We ran DFT (PBEsol) on ordered Mg0.4Zn0.6S0.2Se0.8 (R3m) and found that its Debye temperature from elastic constants is 262.2 K.
We ran DFT (PBEsol) on TaW5Mo2 (Pbam) and found that its electronic density of states near the Fermi level (within about 0.4 eV) is 0.463 states/eV per atom.
We ran HISS on Hf6GaP2 (P-62m) and found that its electronic density of states near the Fermi level (within about 0.2 eV) is 0.200 states/eV per atom.
We ran HSEsol on Na4TlI5 (Immm) and found that its calculated energy gap is 3.73 eV.
We ran HSE06 hybrid DFT on Mg12RhIn3 (P4/mmm) and found that its electronic density of states near the Fermi level (within about 0.4 eV) is 0.345 states/eV per atom.
When cadmium at the zinc position (Cd_Zn) (6-fold site) in SrZn2 (P6_3/mmc) (1 in 24) is calculated with HSE12, the electronic density of states near the Fermi level (within about 0.4 eV) is 0.399 states/eV per atom.
When indium at the cadmium position (In_Cd) (site 1 of 3) in ordered Mg0.25Cd0.75S0.25Se0.75 (Pm) (8.33% In) is calculated with DFT-LDA, the calculated max. energy gap near EF is 0.909 eV and the calculated gap between the highest occupied and lowest unoccupied levels is 0.000 eV.
When a neutral gallium antisite on the bismuth site (Ga_Bi) in BiGaO3 (Pnma) (40-atom cell, from the pure elements) is calculated with optPBE-vdW (remark: doubtful: it includes the strain energy of another functional's geometry), the formation energy E_f is -0.69 eV.
When LaPt2B2C (I4/mmm) is calculated with r2SCAN meta-GGA, the volume per atom is 13.5 A^3/atom.
We ran PET-OMAD-S (machine-learned potential) on the BaAg5Ga2(010) surface (Immm) (7.5 Å film) and found that its surface energy γ is 0.82 J/m^2.
When vanadium at the bismuth position (3-fold site) in laitakarite (Bi4Se3) (R-3m) (1 in 16) is calculated with HSE06+D3(BJ) (remark: doubtful: it includes the strain energy of another functional's geometry), the substitutional energy is 1.09 eV.
We ran MVS on a (001)-cut slab of CoCr2Te4 (about 12 Å thick (on the ordered crystal's own axes)) and found that its magnetization M is 1.06 μB per atom.